{"compound": "OH-terminated amorphous HfO2 (6.7 OH nm⁻²)", "system": "surface O atom (bonded to 2 Hf, and to B of the adsorbate; 1.6 Å below the adsorbate-free surface's top heavy atom) beside intact adsorbed BCl3, coverage 0.84 per nm²", "method": "r²SCAN ΔSCF on r²SCAN+rVV10 geometries", "remark": "its lab check passed, but had no case like this; one small patch, and a learned potential made the glass; a bond of the surface opens", "EB(O 1s) (adsorbate-free surface E_vac = 0, calibrated to one experimental line) [eV]": 535.80, "O 1s BE shift from the substrate signal [eV]": 1.45, "initial-state contribution to the O 1s core-level shift relative to the substrate peak [eV]": 0.79, "O 1s XPS shift due to final-state effects, measured from the substrate's own peak [eV]": 0.66}
{"compound": "(101) surface of α-cristobalite SiO2 with a single-silanol density of 4.9 nm⁻²", "system": "O atom (in C4H12NO3Si; bonded to 2 O) of the adsorbed product of the step O-SiMe2(NMe2)* + O3 → O-SiMe(NMe2)(CH2-OOOH)* (earlier: SiMe2(NMe2)2 binds at O-H and loses NMe2 as HNMe2), coverage 0.61 per nm²", "method": "HSE06 ΔSCF on r²SCAN+rVV10 geometries", "remark": "its lab check passed, but had no case like this; the product may have lower forms; less sure, as electrons probably drifted into a level that the hole pulls down", "EB(O 1s) (adsorbate-free surface E_vac = 0, calibrated to one experimental line) [eV]": 540.46, "O 1s BE shift from the substrate signal [eV]": 2.51}
{"compound": "hydroxylated α-Al2O3(0001) surface with 15.3 bridging OH groups per nm²", "system": "O atom (bonded to C and Sn; accepting an H bond from O; one of 4 alike) of intact adsorbed Sn(OMe)4, coverage 0.73 per nm²", "method": "r²SCAN ΔSCF on r²SCAN+rVV10 geometries", "remark": "its lab check passed, but had no case like this", "EB(O 1s) (adsorbate-free surface E_vac = 0, calibrated to one experimental line) [eV]": 535.70, "O 1s BE shift from the substrate signal [eV]": 1.46, "initial-state contribution to the O 1s core-level shift relative to the substrate peak [eV]": 1.43, "O 1s XPS shift due to final-state effects, measured from the substrate's own peak [eV]": 0.03}
{"compound": "pristine surface of amorphous InGaZnO4", "system": "surface O atom (bonded to 3 Ga; 2.8 Å below the surface's top heavy atom)", "method": "HSE06 ΔSCF on r²SCAN+rVV10 geometries", "remark": "its lab check passed, but had no case like this; one small patch, and a learned potential made the glass", "vacuum-referenced O 1s core-level binding energy calibrated against one experimental peak [eV]": 536.00, "O 1s BE shift from the substrate signal [eV]": -0.05}
{"compound": "W(001)/o-Hf0.5Zr0.5O2/W(001) capacitor with an excess of 6.0 O/nm²", "system": "O atom (bonded to 2 W at 2.10 to 2.23 Å and 2 Hf at 2.19 to 2.40 Å; 1.6 Å into the orthorhombic Hf0.5Zr0.5O2 from the electrode's outer plane that the polarization points away from) in a stack", "method": "r²SCAN ΔSCF", "remark": "atoms' shifts narrowly missed their lab check; one small model of the interface; the stack has a lower, rebuilt form; the oxide's binding energies are probably too high", "Fermi-level-referenced O 1s binding energy (calibrated with one measured line) [eV]": 530.17}
{"compound": "Mo(110), with half a layer of O in threefold hollows (2×1)", "system": "O atom (bonded to C, and to 2 Mo of the surface) of intact adsorbed CF3COOH, coverage 0.89 per nm²", "method": "PBEsol ΔSCF on r²SCAN+rVV10 geometries", "remark": "its lab check passed, but had no case like this; at best metastable, as a reacted form is lower", "O 1s XPS peak position on a Fermi-referenced binding-energy scale calibrated with one measured line [eV]": 532.95}